| formula | symmetry | system | functional | remark | result |
|---|---|---|---|---|---|
| tetragonal ScRhGaAl4 | P4/mmm | neutral native Ga interstitial, supercell size: 28 atoms, reference: pure elements | r²SCAN+SOC | doubtful: a label or description may not fit the structure that was computed | formation energy 1.99 eV |
| tetragonal CePdAl3 | I4mm | (100) surface, 6.4 Å thick film | DFT (r2SCAN) | - | density of states within about 0.2 eV of the Fermi level 1.795 states/eV per atom |
| YMnCo4 | F-43m | - | HISS | - | density of states within about 0.4 eV of the Fermi level 0.291 states/eV per atom; spin polarisation near the Fermi level 3.67 %; largest spin moment on one atom 4.265 μB |
| monoclinic Ca2YAgSe4 | P2/m | neutral Ag antisite on the Ca site (site 1 of 2), supercell size: 32 atoms, reference: pure elements | DFT (r2SCAN) | - | formation energy 4.94 eV |